Computed values

1. AuSnAs (space group R3m): MS2 calculated E_gap 0.72 eV
2. HfTi2GeO8 (space group C2/m): PBE0 calculated E_gap 4.15 eV
3. intermetallic W3Ni2 (space group C2/m): EAM (force field) isotropic shear modulus μ (Hill approximation) 91.51 GPa, aggregate Young's modulus Y (VRH) 236.5 GPa, Poisson's ratio from the Hill-averaged bulk and shear moduli 0.292, isotropic aggregate VP 4.508 km/s, speed of sound (shear waves, polycrystal) 2.443 km/s, θD from the mean sound velocity 332.9 K
4. DyHBr2 (space group P63/mmc): rVV10 E_f -1.66 eV per atom
5. NaLu2NbO6 (space group R3): GGA-PBEsol (remark: doubtful) electron effective mass m* 2.77 m₀
6. BaYPd2Al4 (space group Amm2): GGA-PBEsol calculated E_gap 0.00 eV
7. intermetallic Mg6Pd2Ga (space group P-3m1): GGA-PBEsol (remark: without LO-TO splitting) highest phonon wavenumber at q = 0 (without LO–TO splitting) 306 1/cm
8. intermetallic TiRuAgPt (space group Pmmm): GGA-PBEsol (remark: doubtful: the cell's symmetry or starting geometry may have kept it from a lower structure) electron-phonon coupling constant λ 0.593, electron mean free path at 300 K 3.513 nm
9. intermetallic InGa4Bi5 (space group I-4m2): optB88-vdW E_f 0.03 eV per atom
10. AgInGeSe4 (space group I-4), [001] axis strained uniaxially by +1.5%: AM05 E_strained − E_unstrained 0.518 meV/atom, uniaxial stress (tension positive) 0.436 GPa
11. ruthenium arsenide (Ru3As2) (space group P-3m1): optB88-vdW density of states within about 0.2 eV of the Fermi energy 0.692 states/eV per atom
12. intermetallic La2AuAg3 (space group Pmm2): PET-OMat-S (machine-learned potential) E_f -0.46 eV per atom
13. intermetallic Mg2NbAg3 (space group P4/mmm): MACE-MPA-0 (machine-learned potential) C44 53.91 GPa, Poisson's ratio from the Hill-averaged bulk and shear moduli 0.334, isotropic aggregate VP 4.011 km/s, speed of sound (shear waves, polycrystal) 2.002 km/s, θD from the mean sound velocity 255.2 K
14. fluorite-type platinum dialuminide, [111] axis strained uniaxially by -2.4%: TPSS density of states within about 0.2 eV of the Fermi energy 0.390 states/eV per atom, average Fermi velocity 9.952 10⁵ m/s, E_strained − E_unstrained 3.490 meV/atom, uniaxial stress (tension positive) -2.581 GPa
15. beryllium zinc telluride (BeZnTe2) (space group R3m): PBEsol on HSE06 bands + SOC hole mobility perpendicular to the c axis at 300 K 380.3 cm² V⁻¹ s⁻¹, c-axis hole mobility at 300 K 131.8 cm² V⁻¹ s⁻¹, mean mobility of holes parallel to the strained plane at 300 K 380.3 cm² V⁻¹ s⁻¹, μh (300 K, perpendicular to the strained plane) 131.8 cm² V⁻¹ s⁻¹
16. BeCdGeS3O (space group P1): r²SCAN a-axis lattice constant 5.249 angstrom, b 5.531 angstrom, c-axis length 5.782 angstrom, density 3.875 g/cm³, average nearest-neighbor distance 1.949 angstrom, distance from beryllium to the closest atom in its first coordination shell 1.574 angstrom